DFT results

GeAs2-type P2Si was studied in r2SCAN+rVV10, where its m*_DOS,h equals 1.4 mₑ, its effective density of states for holes at T = 300 K equals 4e+19 cm⁻³ and its VB1–VB2 splitting equals 0.00 eV.
Within r2SCAN+rVV10, I2O6Pd in Pbca is found to have a m*_DOS,h of 10 mₑ, an effective density of states for holes at T = 300 K of 8e+20 cm⁻³ and a VB1–VB2 splitting of 0.00 eV.